Relaxed structures from a DFT study of interstitial O near the interface of monoclinic ZrO2(001) on amorphous SiO2

They can include metastable forms and reference structures, such as a clean host or a free molecule. Learned potentials proposed many of the starting structures, and made any amorphous part.

A periodic cell (O179Si39Zr50, charge +2), relaxed in r2SCAN:
268
Lattice="11.5549 0 0 0.1303 11.6515 0 0 0 26.6745" pbc="T T T"
O 0.566 4.115 0.039
O 10.618 1.832 0.088
O 2.917 8.705 0.094
O 8.042 8.898 0.095
O 3.505 11.412 0.057
O 1.194 6.806 0.183
O 6.224 4.174 0.288
O 2.818 2.282 0.506
O 9.769 5.329 0.541
O 0.61 9.378 0.477
O 7.524 0.262 0.606
Zr 5.742 11.474 0.667
O 5.458 7.041 0.778
Zr 3.528 6.824 1.048
Zr 10.096 9.068 0.982
Zr 0.817 2.242 1.223
Zr 7.846 4.512 1.214
Zr 9.224 0.778 1.387
Zr 4.779 3.201 1.395
Zr 2.449 10.185 1.542
Zr 0.146 5.609 1.585
Zr 6.881 8.022 1.645
O 1.218 0.308 1.778
O 8.39 2.695 1.794
O 3.67 4.906 1.769
O 5.939 9.791 1.887
O 10.771 7.414 2.026
O 5.526 1.448 2.373
O 7.816 6.201 2.449
O 10.22 10.767 2.406
O 0.929 3.805 2.55
O 3.329 8.436 2.581
O 10.917 1.746 2.748
O 8.7 8.714 2.721
O 6.365 4.032 2.824
O 1.768 6.323 2.791
O 3.924 11.045 2.77
O 3.572 2.859 3.247
O 10.423 5.151 3.234
O 8.205 0.549 3.278
O 1.267 9.809 3.274
O 5.943 7.63 3.489
Zr 7.215 2.3 3.701
Zr 2.661 4.639 3.726
Zr 9.588 7.023 3.728
Zr 0.361 11.65 3.678
Zr 4.903 9.42 3.76
Zr 4.02 1.051 4.033
Zr 1.796 7.999 4.14
Zr 8.757 10.381 4.094
Zr 10.956 3.373 4.163
Zr 6.386 5.724 4.166
O 1.968 0.777 4.428
O 8.943 3.039 4.529
O 4.377 5.42 4.493
O 6.733 10.091 4.485
O 11.338 7.59 4.6
O 5.914 1.326 5.054
O 1.317 3.658 5.122
O 8.286 5.975 5.126
O 10.638 10.634 5.064
O 3.679 8.317 5.176
O 11.258 1.473 5.371
O 6.675 3.809 5.407
O 2.098 6.115 5.43
O 9.047 8.447 5.398
O 4.433 10.804 5.37
O 3.628 2.065 5.934
O 8.359 11.417 5.936
O 10.582 4.436 5.974
O 1.384 9.045 5.952
O 6.009 6.663 6.066
Zr 1.616 1.745 6.323
Zr 6.354 11.046 6.322
Zr 8.557 4.087 6.378
Zr 3.97 6.414 6.401
Zr 10.949 8.682 6.382
Zr 9.987 0.417 6.73
Zr 5.369 2.776 6.727
Zr 0.78 5.101 6.801
Zr 7.761 7.407 6.801
Zr 3.144 9.736 6.764
O 2.149 11.524 7.069
O 9.083 2.27 7.193
O 4.421 4.581 7.172
O 6.803 9.21 7.155
O 11.427 6.912 7.288
O 6.265 1.065 7.689
O 1.657 3.391 7.742
O 10.966 10.368 7.681
O 8.63 5.714 7.797
O 4.027 8.031 7.803
O 0.11 1.292 8.013
O 7.089 3.652 8.033
O 4.84 10.604 7.97
O 2.473 5.965 8.077
O 9.435 8.253 8.082
O 8.871 0.078 8.556
O 4.326 2.468 8.577
O 2.021 9.383 8.572
O 11.215 4.735 8.664
O 6.701 7.099 8.727
Zr 1.097 11.208 8.935
Zr 7.99 1.901 8.957
Zr 3.364 4.255 9.007
Zr 5.71 8.885 8.997
Zr 10.308 6.568 9.123
Zr 4.781 0.614 9.288
Zr 0.147 2.925 9.408
Zr 9.424 9.911 9.378
Zr 7.155 5.259 9.461
Zr 2.501 7.604 9.481
O 2.745 0.31 9.647
O 7.436 9.611 9.816
O 5.139 4.954 9.922
O 9.722 2.416 9.977
O 0.514 7.158 9.99
O 11.31 10.205 10.249
O 6.653 0.863 10.314
O 2.03 3.217 10.333
O 9.022 5.418 10.438
O 4.418 7.841 10.454
O 7.398 3.341 10.591
O 5.169 10.344 10.584
O 0.483 0.995 10.654
O 2.856 5.655 10.685
O 9.737 7.995 10.818
O 4.38 1.642 11.102
O 2.077 8.909 11.175
O 9.023 11.039 11.203
O 11.347 3.903 11.334
Zr 2.405 1.297 11.49
O 6.752 6.21 11.598
Zr 9.284 3.689 11.657
Zr 4.748 5.996 11.702
Zr 7.079 10.571 11.7
Zr 11.613 8.361 11.768
Zr 6.193 2.25 11.857
Zr 10.777 11.644 11.869
Zr 3.853 9.587 11.961
Zr 1.571 4.66 12.066
O 2.798 11.21 12.304
Zr 8.436 7.128 12.5
O 7.529 8.875 12.503
O 5.036 3.917 12.561
O 1.47 6.998 12.593
O 11.151 10.006 12.79
O 9.71 1.599 12.936
O 2.573 2.954 12.896
O 7.241 0.69 12.96
O 7.716 3.09 13.115
O 9.462 5.026 13.139
O 3.997 7.841 13.075
O 5.348 10.686 13.176
O 3.292 5.508 13.342
O 10.556 7.199 13.302
O 0.789 0.733 13.402
Si 4.024 3.169 13.62
O 4.796 1.664 13.661
Si 8.297 1.702 13.748
O 0.514 4.972 13.701
Si 2.712 7 13.655
Si 10.666 5.692 14.021
Si 4.974 0.136 14.348
O 0.307 1.613 14.435
O 8.121 6.959 14.469
O 1.501 10.108 14.52
Si 0.722 11.545 14.929
O 3.912 3.606 15.123
O 2.228 7.568 15.085
O 3.779 11.429 15.162
O 10.75 11.119 15.263
O 8.187 1.671 15.362
O 6.107 0.238 15.474
O 10.473 5.393 15.596
O 9.085 9.094 15.622
Si 1.625 8.961 15.677
Si 8.313 7.681 15.898
O 0.116 8.813 16.227
Si 10.389 9.827 16.199
O 1.415 0.3 16.271
Si 6.874 1.377 16.331
O 5.984 2.735 16.504
O 6.869 7.913 16.549
Si 2.97 11.203 16.544
Si 4.599 3.6 16.582
O 2.658 9.616 16.763
O 4.777 5.162 16.929
O 9.138 6.899 17.077
Si 10.365 5.849 17.152
O 3.505 2.924 17.547
O 0.208 6.538 17.574
O 10.129 10.367 17.672
O 3.544 0.275 17.788
O 7.202 0.763 17.783
O 4.663 7.743 17.764
Si 6.166 8.367 17.919
O 6.403 9.956 18.014
Si 4.248 6.198 18.068
O 10.127 4.698 18.302
O 2.664 6.089 18.272
Si 3.125 1.69 18.504
O 1.551 1.664 18.817
Si 1.203 6.445 18.843
Si 7.056 11.188 18.843
Si 10.074 10.733 19.232
O 6.738 7.737 19.312
O 5.027 5.719 19.399
O 10.798 0.425 19.495
O 1.238 7.852 19.618
O 8.486 10.882 19.566
O 4.028 1.841 19.818
Si 10.824 4.421 19.777
O 0.641 5.287 19.823
Si 0.387 1.478 19.933
O 5.935 11.513 19.955
O 11.176 2.882 20.063
O 10.787 9.551 20.084
Si 6.22 6.473 20.176
O 7.456 5.477 20.415
O 1.81 10.23 20.511
Si 0.7 9.034 20.553
Si 4.828 0.83 20.789
O 9.876 4.865 21.016
O 1.139 0.993 21.308
O 3.66 0.025 21.615
Si 8.406 5.01 21.633
O 5.572 6.868 21.622
Si 2.193 11.337 21.65
O 5.854 1.719 21.654
O 5.295 4.238 22.094
O 0.581 8.546 22.101
O 7.817 3.587 22.211
Si 6.309 3.026 22.459
Si 5.114 5.739 22.684
O 8.372 6.167 22.799
O 1.737 10.686 23.09
O 3.614 5.87 23.218
Si 0.782 9.398 23.456
O 6.132 2.549 24.009
O 6.063 5.869 23.995
O 10.904 9.858 24.038
Si 7.474 6.618 24.082
O 7.233 8.198 24.314
O 10.252 0.672 24.38
O 1.72 4.708 24.4
O 11.353 2.983 24.461
O 8.397 10.47 24.538
O 3.595 1.46 24.643
Si 3.229 5.187 24.635
O 1.389 8.456 24.626
O 10.797 5.506 24.807
Si 9.927 10.834 24.843
Si 4.862 2.467 24.974
O 4.157 3.918 25.056
Si 0.341 4.367 25.102
Si 11.217 1.599 25.239
Si 7.392 9.463 25.324
O 8.224 6.055 25.422
O 1.166 1.058 25.695
O 3.4 6.229 25.826
Si 9.787 6.228 25.835
O 6.059 10.255 25.761
Si 2.795 1.091 26.009
O 10.24 7.742 26.065
Si 1.427 8.292 26.219
O 5.286 1.845 26.433
O 10.061 10.838 26.474

A periodic cell (O179Si39Zr50, charge +2), relaxed in r2SCAN:
268
Lattice="11.5549 0 0 0.1303 11.6515 0 0 0 26.6745" pbc="T T T"
O 0.566 4.117 0.032
O 10.62 1.833 0.076
O 2.918 8.709 0.091
O 8.044 8.901 0.092
O 3.508 11.415 0.053
O 1.198 6.806 0.187
O 6.219 4.179 0.284
O 2.817 2.285 0.498
O 9.77 5.33 0.539
O 0.609 9.38 0.473
O 7.523 0.269 0.594
Zr 5.741 11.475 0.664
O 5.459 7.047 0.769
Zr 3.53 6.828 1.045
Zr 10.096 9.069 0.98
Zr 0.816 2.246 1.215
Zr 7.843 4.516 1.21
Zr 9.223 0.782 1.378
Zr 4.776 3.204 1.395
Zr 2.448 10.188 1.539
Zr 0.145 5.612 1.583
Zr 6.881 8.025 1.642
O 1.218 0.312 1.77
O 8.387 2.698 1.786
O 3.67 4.912 1.767
O 5.942 9.796 1.886
O 10.771 7.418 2.026
O 5.523 1.449 2.371
O 7.814 6.203 2.445
O 10.217 10.771 2.397
O 0.925 3.808 2.542
O 3.326 8.438 2.577
O 10.912 1.75 2.733
O 8.698 8.716 2.72
O 6.363 4.033 2.82
O 1.765 6.325 2.791
O 3.922 11.045 2.768
O 3.566 2.86 3.238
O 10.418 5.155 3.229
O 8.2 0.55 3.268
O 1.261 9.811 3.264
O 5.937 7.63 3.481
Zr 0.224 0.002 3.666
Zr 7.212 2.301 3.697
Zr 2.659 4.643 3.723
Zr 9.587 7.026 3.728
Zr 4.902 9.422 3.758
Zr 4.018 1.055 4.03
Zr 1.793 8.004 4.136
Zr 8.751 10.385 4.089
Zr 10.95 3.376 4.153
Zr 6.384 5.727 4.163
O 1.965 0.776 4.421
O 8.938 3.042 4.524
O 4.375 5.421 4.49
O 6.731 10.084 4.488
O 11.337 7.588 4.602
O 5.91 1.329 5.051
O 1.31 3.663 5.11
O 8.282 5.979 5.122
O 10.631 10.639 5.053
O 3.675 8.321 5.172
O 11.251 1.476 5.345
O 6.671 3.812 5.405
O 2.097 6.12 5.426
O 9.047 8.45 5.401
O 4.434 10.807 5.37
O 3.623 2.078 5.919
O 1.38 9.058 5.94
O 8.351 11.427 5.925
O 10.577 4.442 5.966
O 6.006 6.673 6.059
Zr 1.609 1.752 6.305
Zr 6.352 11.046 6.325
Zr 8.552 4.092 6.374
Zr 3.968 6.421 6.397
Zr 10.947 8.689 6.382
Zr 9.981 0.425 6.715
Zr 5.363 2.776 6.722
Zr 0.772 5.112 6.792
Zr 7.758 7.412 6.803
Zr 3.142 9.739 6.761
O 2.163 11.537 7.068
O 9.079 2.276 7.191
O 4.421 4.587 7.169
O 6.811 9.218 7.168
O 11.431 6.926 7.295
O 6.259 1.069 7.686
O 1.651 3.404 7.725
O 10.96 10.38 7.666
O 8.626 5.718 7.793
O 4.025 8.037 7.797
O 0.105 1.306 7.958
O 7.082 3.653 8.03
O 4.842 10.601 7.976
O 2.469 5.977 8.073
O 9.433 8.255 8.093
O 8.86 0.078 8.547
O 4.307 2.462 8.566
O 2.007 9.377 8.558
O 11.21 4.749 8.655
O 6.688 7.097 8.72
Zr 1.085 11.211 8.905
Zr 7.98 1.902 8.954
Zr 3.36 4.262 8.992
Zr 5.7 8.884 9.006
Zr 10.313 6.578 9.133
Zr 4.777 0.614 9.295
Zr 0.134 2.924 9.379
Zr 9.4 9.918 9.383
Zr 7.159 5.261 9.454
Zr 2.487 7.613 9.479
O 2.758 0.256 9.668
O 7.421 9.589 9.841
O 5.136 4.952 9.917
O 9.717 2.406 9.976
O 0.51 7.174 10.013
O 11.29 10.196 10.237
O 6.651 0.864 10.311
O 2.018 3.219 10.305
O 9.024 5.417 10.429
O 4.396 7.838 10.448
O 0.473 0.982 10.52
O 7.401 3.344 10.589
O 5.164 10.345 10.607
O 2.845 5.657 10.671
O 9.729 8 10.845
O 4.385 1.664 11.097
O 2.06 8.965 11.183
O 8.998 11.032 11.207
O 11.348 3.9 11.317
Zr 2.386 1.331 11.447
O 6.755 6.23 11.58
Zr 9.289 3.687 11.655
Zr 4.751 6.006 11.677
Zr 7.068 10.57 11.722
Zr 10.65 0.023 11.82
Zr 11.598 8.41 11.789
Zr 6.196 2.255 11.859
Zr 1.573 4.663 12.044
Zr 3.812 9.63 11.969
O 2.899 11.312 12.419
Zr 8.432 7.132 12.5
O 7.533 8.882 12.544
O 5.074 3.939 12.564
O 1.475 7.057 12.607
O 11.212 10.086 12.803
O 0.712 1.093 12.893
O 2.613 3.01 12.855
O 7.234 0.696 12.961
O 9.71 1.598 12.958
O 7.725 3.097 13.117
O 9.48 5.045 13.117
O 3.994 7.895 13.095
O 5.329 10.698 13.219
O 3.309 5.536 13.303
O 10.552 7.231 13.329
Si 4.044 3.198 13.61
O 4.801 1.688 13.673
O 0.529 5.008 13.682
Si 2.732 7.015 13.651
Si 8.294 1.703 13.75
Si 10.673 5.709 14.012
O 0.994 1.113 14.231
Si 4.935 0.163 14.373
O 8.103 6.918 14.473
O 1.581 10.01 14.534
O 3.922 3.646 15.113
O 2.268 7.484 15.128
Si 0.787 11.351 15.064
O 3.748 11.514 15.239
O 10.782 11.063 15.309
O 8.184 1.663 15.365
O 6.091 0.242 15.484
O 10.479 5.371 15.582
O 9.179 8.991 15.612
Si 1.725 8.884 15.735
Si 8.324 7.629 15.901
Si 10.428 9.757 16.247
Si 6.871 1.376 16.331
O 0.217 8.822 16.315
O 1.364 0.114 16.455
O 5.99 2.741 16.499
Si 4.602 3.598 16.574
O 6.898 7.945 16.553
Si 3.006 11.161 16.634
O 2.8 9.546 16.768
O 4.779 5.152 16.955
Si 10.359 5.794 17.148
O 9.109 6.817 17.088
O 3.513 2.889 17.522
O 0.195 6.499 17.571
O 10.083 10.282 17.703
O 7.202 0.766 17.785
O 4.69 7.731 17.769
O 3.553 0.249 17.881
Si 6.186 8.366 17.93
O 6.406 9.957 18.042
Si 4.252 6.196 18.084
O 10.135 4.641 18.296
O 2.663 6.107 18.276
Si 3.135 1.699 18.532
O 1.558 1.7 18.832
Si 1.191 6.423 18.842
Si 7.056 11.202 18.855
Si 10.066 10.723 19.248
O 6.758 7.725 19.316
O 10.817 0.408 19.44
O 5.019 5.723 19.422
O 1.19 7.831 19.616
O 8.484 10.908 19.589
O 4.034 1.882 19.845
Si 10.823 4.392 19.78
O 0.648 5.248 19.813
Si 0.385 1.464 19.927
O 5.933 11.538 19.958
O 11.154 2.853 20.091
O 10.775 9.561 20.129
Si 6.228 6.468 20.184
O 7.456 5.462 20.417
O 1.815 10.197 20.51
Si 0.688 9.017 20.566
Si 4.825 0.845 20.801
O 9.879 4.866 21.011
O 1.125 0.959 21.299
O 3.653 0.022 21.603
Si 8.41 5.004 21.635
O 5.59 6.872 21.632
Si 2.191 11.314 21.643
O 5.85 1.714 21.685
O 5.307 4.241 22.101
O 0.581 8.524 22.111
O 7.828 3.579 22.215
Si 6.318 3.027 22.473
Si 5.121 5.742 22.69
O 8.371 6.162 22.8
O 1.742 10.668 23.087
O 3.618 5.873 23.213
Si 0.782 9.385 23.459
O 6.145 2.564 24.027
O 6.063 5.871 24.005
O 10.906 9.854 24.037
Si 7.476 6.618 24.083
O 7.239 8.199 24.31
O 10.258 0.67 24.369
O 1.718 4.719 24.392
O 11.36 2.983 24.451
O 8.398 10.472 24.533
O 3.605 1.462 24.64
Si 3.228 5.193 24.631
O 1.39 8.446 24.629
O 10.792 5.504 24.802
Si 9.929 10.834 24.838
Si 4.865 2.474 24.977
O 4.152 3.922 25.052
Si 0.341 4.369 25.095
Si 11.222 1.599 25.229
Si 7.395 9.465 25.321
O 8.224 6.057 25.424
O 1.17 1.056 25.684
O 3.401 6.234 25.822
Si 9.788 6.229 25.834
O 6.061 10.255 25.758
Si 2.798 1.093 26.004
O 10.243 7.742 26.064
Si 1.427 8.292 26.222
O 5.285 1.85 26.436
O 10.061 10.841 26.469

A periodic cell (O179Si39Zr50, charge +2), relaxed in r2SCAN:
268
Lattice="11.5549 0 0 0.1303 11.6515 0 0 0 26.6745" pbc="T T T"
O 0.571 4.107 0.046
O 10.607 1.845 0.096
O 2.925 8.696 0.109
O 8.038 8.902 0.096
O 3.49 11.398 0.075
O 1.209 6.796 0.214
O 6.219 4.172 0.294
O 2.823 2.275 0.513
O 9.773 5.336 0.547
O 0.623 9.379 0.511
O 7.525 0.247 0.636
Zr 5.756 11.467 0.637
O 5.503 7.027 0.811
Zr 3.565 6.805 0.988
Zr 10.105 9.073 0.97
Zr 0.818 2.244 1.221
Zr 7.841 4.518 1.207
Zr 9.22 0.781 1.391
Zr 4.786 3.197 1.375
Zr 0.168 5.623 1.577
Zr 2.457 10.173 1.556
Zr 6.896 8.042 1.652
O 1.223 0.305 1.798
O 8.39 2.704 1.806
O 3.659 4.896 1.774
O 5.921 9.793 1.892
O 10.772 7.42 2.033
O 5.535 1.463 2.383
O 10.235 10.779 2.431
O 7.836 6.208 2.459
O 0.943 3.806 2.555
O 3.34 8.435 2.606
O 10.925 1.757 2.749
O 8.713 8.732 2.726
O 6.369 4.05 2.825
O 1.758 6.327 2.829
O 3.92 11.051 2.803
O 8.226 0.561 3.311
O 3.584 2.858 3.27
O 10.446 5.164 3.253
O 1.289 9.813 3.322
O 5.978 7.647 3.526
Zr 7.218 2.309 3.684
Zr 2.674 4.641 3.715
Zr 9.602 7.028 3.713
Zr 0.365 11.648 3.67
Zr 4.908 9.417 3.764
Zr 4.033 1.052 4.035
Zr 10.965 3.378 4.144
Zr 8.768 10.383 4.098
Zr 6.402 5.732 4.151
Zr 1.819 7.994 4.153
O 1.979 0.785 4.445
O 8.949 3.071 4.513
O 4.391 5.435 4.494
O 6.74 10.123 4.484
O 11.352 7.617 4.609
O 5.928 1.315 5.072
O 1.329 3.645 5.133
O 8.297 5.974 5.128
O 10.66 10.621 5.095
O 3.702 8.305 5.207
O 11.258 1.467 5.357
O 6.674 3.8 5.406
O 2.116 6.106 5.447
O 9.047 8.446 5.395
O 4.434 10.784 5.402
O 3.647 2.037 5.979
O 10.596 4.426 5.984
O 1.421 9.001 6.041
O 8.38 11.376 5.981
O 6.031 6.632 6.094
Zr 1.626 1.736 6.303
Zr 8.566 4.093 6.349
Zr 6.366 11.052 6.323
Zr 3.999 6.404 6.39
Zr 10.96 8.697 6.37
Zr 10.008 0.426 6.724
Zr 5.396 2.761 6.727
Zr 0.789 5.097 6.779
Zr 7.78 7.412 6.783
Zr 3.183 9.722 6.793
O 9.048 2.251 7.143
O 6.776 9.188 7.142
O 2.147 11.486 7.076
O 4.415 4.556 7.175
O 11.442 6.914 7.277
O 6.291 1.059 7.717
O 11.007 10.371 7.726
O 1.694 3.399 7.756
O 8.646 5.725 7.789
O 4.055 8.007 7.835
O 0.134 1.319 7.973
O 7.101 3.669 8.029
O 4.856 10.61 7.999
O 2.493 5.966 8.092
O 9.459 8.274 8.064
O 8.951 0.126 8.593
O 4.404 2.481 8.639
O 11.268 4.767 8.655
O 6.724 7.113 8.763
O 2.14 9.397 8.791
Zr 8.012 1.92 8.941
Zr 1.136 11.224 8.918
Zr 3.374 4.207 8.995
Zr 5.739 8.894 8.992
Zr 10.339 6.58 9.082
Zr 4.796 0.608 9.331
Zr 0.19 2.934 9.38
Zr 7.167 5.263 9.427
Zr 9.478 9.935 9.366
Zr 2.517 7.517 9.459
O 2.769 0.376 9.618
O 7.489 9.684 9.739
O 9.733 2.585 9.853
O 5.129 4.976 9.928
O 0.52 7.225 10.003
O 11.401 10.17 10.327
O 6.702 0.881 10.354
O 2.088 3.128 10.354
O 9.009 5.504 10.415
O 4.41 7.84 10.534
O 0.506 0.984 10.564
O 7.387 3.371 10.609
O 5.256 10.326 10.588
O 2.813 5.619 10.703
O 9.677 8.037 10.789
O 4.404 1.543 11.21
O 9.085 11.044 11.199
O 11.393 3.985 11.276
Zr 2.371 1.155 11.55
Zr 9.29 3.783 11.602
O 6.748 6.142 11.65
O 2.109 8.512 11.637
Zr 7.183 10.621 11.643
Zr 4.769 5.946 11.706
Zr 11.434 8.419 11.786
Zr 6.228 2.249 11.883
Zr 10.895 11.619 11.875
Zr 1.633 4.506 12.025
Zr 4.126 9.517 12.073
O 2.891 10.958 12.076
O 9.933 1.863 12.314
O 7.431 8.84 12.393
Zr 8.388 7.138 12.487
O 5.001 3.857 12.616
O 1.685 7.447 12.567
O 2.563 2.837 12.937
O 10.975 9.941 12.871
O 7.288 0.732 13.047
O 9.534 5.032 13.142
O 0.756 0.58 13.215
O 7.767 3.115 13.155
O 4.2 7.785 13.247
O 5.514 10.677 13.169
O 3.237 5.526 13.293
O 10.52 7.255 13.282
O 0.64 5.291 13.545
O 9.792 1.474 13.723
Si 4.011 3.054 13.662
O 4.808 1.59 13.762
Si 2.872 7.017 13.768
Si 8.173 1.777 13.975
Si 10.721 5.76 13.983
Si 5.063 0.054 14.389
O 8.11 7.016 14.447
O 1.563 9.881 14.368
Si 0.821 11.358 14.579
O 3.812 3.572 15.13
O 3.895 11.078 15.062
O 2.273 7.469 15.183
O 10.9 11.101 15.228
O 6.101 0.211 15.588
O 7.993 1.836 15.568
O 10.604 5.437 15.559
O 9.064 9.167 15.626
Si 1.591 8.884 15.663
O 1.542 0.413 15.782
Si 8.315 7.735 15.879
O 11.615 8.728 16.12
Si 10.423 9.853 16.157
Si 2.929 11.21 16.358
Si 6.715 1.4 16.506
O 6.87 7.936 16.54
Si 4.41 3.613 16.63
O 5.751 2.693 16.662
O 2.479 9.69 16.765
O 4.651 5.18 16.889
O 9.156 6.906 17.007
Si 10.399 5.881 17.119
O 3.501 0.361 17.549
O 3.274 3.011 17.597
O 0.199 6.602 17.616
O 10.215 10.391 17.644
O 4.632 7.754 17.723
O 7.079 0.793 17.941
Si 6.134 8.374 17.899
O 6.322 9.968 17.997
Si 4.209 6.218 18.061
O 10.142 4.71 18.243
O 2.638 6.113 18.31
Si 3.022 1.651 18.434
O 1.467 1.47 18.779
Si 1.184 6.465 18.888
Si 6.988 11.134 18.905
Si 10.048 10.683 19.218
O 6.71 7.75 19.288
O 5.036 5.719 19.35
O 8.449 10.766 19.516
O 10.69 0.4 19.577
O 3.986 1.716 19.708
Si 10.806 4.41 19.734
O 1.254 7.85 19.688
O 0.614 5.284 19.829
Si 0.323 1.43 19.935
O 11.177 2.87 19.976
O 10.762 9.498 20.063
O 5.89 11.39 20.057
Si 6.208 6.479 20.156
O 7.445 5.489 20.392
O 1.757 10.254 20.542
Si 0.673 9.035 20.591
Si 4.773 0.794 20.777
O 9.844 4.822 20.968
O 1.084 1.013 21.325
O 3.6 0.059 21.65
O 5.799 1.754 21.558
Si 8.386 4.995 21.61
O 5.548 6.874 21.592
Si 2.137 11.36 21.685
O 5.279 4.252 22.07
O 0.544 8.561 22.138
O 7.785 3.573 22.176
Si 6.271 3.02 22.419
Si 5.105 5.749 22.671
O 8.378 6.148 22.777
O 1.695 10.704 23.123
O 3.609 5.873 23.207
Si 0.756 9.404 23.498
O 6.093 2.491 23.95
O 6.073 5.875 23.966
Si 7.49 6.612 24.067
O 10.879 9.859 24.074
O 7.262 8.194 24.3
O 10.243 0.683 24.391
O 1.738 4.711 24.415
O 11.364 2.987 24.465
O 3.567 1.429 24.64
Si 3.253 5.186 24.635
O 8.382 10.492 24.557
O 1.377 8.462 24.659
O 10.812 5.51 24.816
Si 4.843 2.433 24.948
Si 9.91 10.851 24.87
O 4.168 3.892 25.018
Si 0.358 4.37 25.107
Si 11.211 1.609 25.25
Si 7.39 9.457 25.322
O 8.239 6.045 25.406
O 1.153 1.06 25.724
O 3.486 6.217 25.809
Si 9.797 6.233 25.839
O 6.044 10.231 25.752
Si 2.789 1.077 26.021
O 10.245 7.746 26.077
Si 1.424 8.281 26.254
O 5.279 1.823 26.41
O 10.064 10.856 26.496
